formula & space group & system & theory & remark & result \\
\hline
amorphous Si$_{52}$N$_{56}$H$_{16}$ (a model of Si-rich SiN:H at 13 at.% H concentration) & - & one Ar atom, at one cell's bottleneck, in a ring of 8 Si and 5 N atoms, centred 1.39 Å from the nearest atom of the undisturbed glass, closest contact Ar to H 2.13 Å & transition-state theory on r2SCAN+rVV10 & not checked against measurements; the glass is a bond-switching model; uncertain by an order of magnitude or more; a real film may be far more permeable & log₁₀[P/(mol m⁻¹ s⁻¹ Pa⁻¹)] (that cell, dilute gas, 25 °C) -71.0; log₁₀[P/(mol m⁻¹ s⁻¹ Pa⁻¹)] (that cell, dilute gas, 200 °C) -50.0; log₁₀[P/(mol m⁻¹ s⁻¹ Pa⁻¹)] (that cell, dilute gas, 400 °C) -39.4 \\
the aqueous cleavage of the Si-N bond of SiH(OH)2-NHSiH3 (a cluster model of silicon nitride) by HF with HCl & - & 3 further explicit waters, etchant at 1 mol/L, its parts already together, associative path & r2SCAN-D4/SMD//B3LYP-D4 & this method missed its lab check; ωB97M-V's Si-N barriers are far below those from measured etch rates & effective activation Gibbs energy at 25 °C (maximum rise above the lowest preceding minimum, reactants included) 24.5 kJ mol⁻¹; log10 of the reaction rate per bond in 1/s from the Eyring equation at 25 °C with the preassociated etchant complex at 1 M 8.5 \\
H$_{2}$O* → OH* + H* on Al/Rh-terminated RhAl(110) with 3.0 preadsorbed AlCl per nm² & - & 1.01 nm² cell & harmonic transition-state theory on optB88-vdW//rev-vdW-DF2 & the same calculation in rev-vdW-DF2 missed its lab check on clean surfaces' barriers; the search may have missed a lower arrangement of the layer & log10 of the rate constant of the forward reaction in s⁻¹ at 200 °C 6.9; log10 of the rate constant of the forward reaction in s⁻¹ at 300 °C 7.9; log10 of the rate constant of the forward reaction in s⁻¹ at 400 °C 8.6; log10(k$_{rev}$/s⁻¹) at 300 °C, per site at unit coverages 3.9 \\
o-phase Hf$_{0.5}$Zr$_{0.5}$O$_{2}$(100) on an amorphous SiO$_{2}$ layer & - & O atom (bonded to 2 Si at 1.62 Å with an angle of 116°; 3.7 Å from the defect's centre; 1.7 Å into the amorphous SiO2 from the interface) at an O vacancy (charge +2; 0.6 Å into the amorphous SiO2 from the interface) in a stack & r2SCAN ΔSCF on HSE06 geometries & atoms' shifts narrowly missed their lab check; one small model of the interface; the alloy is an ordered stand-in; includes a wider rearrangement of the stack; atoms move off their sites & O 1s core-level shift relative to the same atom in the defect-free structure 2.38 eV \\
a free-standing (101) film of 6 cation layers cut from tetragonal (P42/nmc) HfO2 & - & indexed on a 3.6 × 3.6 × 5.2 Å cell, with 2 H2O taken up on each face, doped with 1 La for Hf and 1 interstitial H per 45 Å² cell, dopants in the outermost cation layer at the face with the lower vacuum level before doping & PBEsol on r2SCAN+rVV10 geometries & the same calculation in r2SCAN+rVV10 missed its lab check; includes the doped film's leaving its phase & ΔE$_{seg}$ referenced to the film's central layers (negative if exothermic) -1.663 eV per La \\
bare Ag(111) surface & - & ordered monolayer of the amine C8H19N (R-NH2 → RNH2*, R = octyl) & rev-vdW-DF2 & not checked against measurements; a small difference, which magnifies errors; at one density or more, not every molecule is bonded to the surface & ΔE$_{rxn}$ per additional molecule for a coverage change from 3.97 to 4.63 nm⁻² (exothermic if negative) -0.8 eV; ΔE$_{rxn}$ per additional molecule for a coverage change from 4.63 to 5.56 nm⁻² (exothermic if negative) -1.7 eV \\
AlF3 & - & recoiling Al atom, α-AlF3 structure, bonded to 6 F, 176-atom cell at 0 K, kicked along [-0.28 1 -0.72 -0.28], 24° from pointing at a bonded neighbour, on a line that passes 0.8 Å from the F atom 1.6 Å ahead & r2SCAN molecular dynamics & not checked against measurements & stored energy of the relaxed damage for a recoil energy of 74 eV 12.57 eV \\
the second transition state in the aqueous cleavage of the Si-O bond of SiF3-OSiH3 (a cluster model of SiO2) by water & - & no further explicit waters, etchant at 1 mol/L, associative path; at this point: H transfer & B3LYP-D4/C-PCM & - & interatomic distance r(Si-O) for the bond to the departing group 1.812 Å; abs(ν$_{imag}$) 1425 1/cm \\
hydroxylated monoclinic HfO2(-111), with 2.3 terminal OH and 2.3 bridging OH per nm², then modified (added HF: 6.1 per nm²) & - & recoil ejection of H2O from the surface, kick along the outward normal to the group H2O as a whole, which has no covalent bonds to the surface and whose O is outermost, 1.31 nm² cell at 0 K & r2SCAN & on a coarse k-mesh that may miss the band edges & calculated initial band gap of the slab (before the kick) 4.93 eV \\
hexagonal tantalum nitride & No. 187 & V_N–S complex, S next to 6 Ta and 8 N, including the vacancy's formation, S taken from H2S with release of H2, removed N referred to the pure element & r2SCAN+rVV10 on rescaled r2SCAN geometries & not checked against measurements & solution energy E$_{sol}$ excluding zero-point energy 3.11 eV; energy of solution corrected for zero-point vibrations using r2SCAN frequencies 3.06 eV \\
amorphous InGaZnO_x (In/Ga/Zn molar ratio 1/3/6) & - & O atom (bonded to 1 Ga and 3 Zn; 3.02 Å from the defect) at interstitial H (charge +1; as a hydroxyl; nearest metals Ga at 2.4 Å, Ga at 2.5 Å, Zn at 2.6 Å, Zn at 2.7 Å and Ga at 2.9 Å) & HSE06 on r2SCAN geometries & such values missed their lab check; a learned potential made the glass & ¹⁷O quadrupole coupling constant (C_Q) -3.57 MHz \\
α-cristobalite SiO2(101) with 4.9 single silanols per nm² & - & band of the Si-O stretch of OH bonded to Si (mixed with the bend of OH bonded to Si; motion of the slab's own bonds; 8 modes per cell) at the reacting site after the step O-MoOCl3* + H2O → O-MoOCl2(OH)* + HCl (earlier: MoOCl4 binds at O-H and loses Cl as HCl), 1.6 nm² cell & rev-vdW-DF2 & the product may have lower forms & mean bond distance of the stretching bonds 1.645 Å \\
amorphous In-Ga-O with In:Ga = 2:1 & - & In atom (bonded to 6 O at 2.03 to 2.57 Å), defect-free, quenched sample 8 & HSE06 on r2SCAN geometries & such values missed their lab check, which had only other elements; a learned potential made the glass & ¹¹⁵In nuclear quadrupole coupling constant (C_Q) -411 MHz \\
amorphous Ga-Zn-O with Ga:Zn = 5:1 & - & O atom (bonded to 2 Ga and 1 Zn; 3.51 Å from the defect) at an O vacancy (charge +2; the missing O was bonded to 2 Ga and 1 Zn; nearest metals Ga at 1.8 Å, Zn at 2.4 Å, Ga at 2.5 Å, Ga at 3.2 Å and Ga at 3.5 Å) & HSE06 on r2SCAN geometries & such values missed their lab check; a learned potential made the glass & ¹⁷O quadrupole coupling constant (C_Q) -5.97 MHz \\
HZO & No. 7 & Ta dopant on a Hf site complexed with an Al dopant on a Zr site (Ta$_{Hf}$–Al$_{Zr}$), polar orthorhombic phase, Hf and Zr in alternate (001) planes, charge +1, spin 1/2, about C1 symmetry, nucleus: Zr with 7 O at 2.04 to 2.30 Å, 3.67 Å from the atom with the most spin & r2SCAN on HSE06 geometries & not checked against measurements; a lower, rearranged state exists; the sign means little, as η is near 1 & ⁹¹Zr quadrupole coupling constant C$_{Q}$ -18.7 MHz \\
alpha-Al2O3 & R-3c & N on O's site next to Zr on Al's site, charge +1, spin 1/2, about C1 symmetry, nucleus: Al with 5 O at 1.81 to 2.03 Å and 1 N at 1.93 Å, 1.93 Å from the atom with the most spin & PBEsol on HSE06 geometries & - & atomic spin population (Voronoi partitioning) 0.000 electrons \\